Calculated properties

According to r2SCAN+U, quadruple perovskite Fe4Cu3NdO12 has a ΔHf of -1.57 eV atom⁻¹.
According to r2SCAN, the (120) surface of Ta4Ga2C in Pbam has an electron work function of 4.37 eV.
At the r2SCAN0 level, SrZr(BO3)2 in R-3 shows a volume per atom of 12.1 Å3/atom.
According to r2SCAN+rVV10, the (021) facet of AuCsTe2Se in C2/c (remark: perhaps lowered by a distortion) has a surface energy of 0.25 J/m².
At the r2SCAN+rVV10 level, the (0001) facet of Cd3PdRb in R-3m shows an electron work function of 2.49 eV.
According to r2SCAN, Co7Ge8NbTe8 in P1 has an elastic shear modulus of 68 GPa and an E of 167 GPa.
According to r2SCAN, MoSr3O6 in R-3 has a ΔHf of -2.85 eV atom⁻¹.
At the HSEsol level, Sn3GeO5 in P2_1 shows a computed energy gap of 2.18 eV.
According to r2SCAN+rVV10, IrNiMg in Imma has a ΔHf of -0.24 eV atom⁻¹.
At the BEEF-vdW, on RPBE's structures level, the (10-1) facet of Zr6C3O2 in C2/m (slab: large) shows an energy of adsorption Ead of hydrogen at the BEEF-vdW level of -0.60 eV.
According to r2SCAN, Al2ScCON in P6_3mc has an elastic shear modulus of 133 GPa and an E of 325 GPa.
According to r2SCAN, BaPd3Tl2 in P6mm has a crystallographic density Dx of 10.49 g/cc, a formation energy ΔEcp relative to the most competing phases of -27 meV/atom, an atomization energy per atom of 3.57 eV atom⁻¹ and a DOS at the Fermi level of 0.29 per eV per atom.